First-principles data

r²SCAN gives LiSc(CN2)2 in P2/m an optical permittivity ε_opt of 4.46. HSE predicts that orthorhombic zinc chromate (ZnCrO4) in Cmcm has a theoretical minimum direct band gap of 3.34 eV.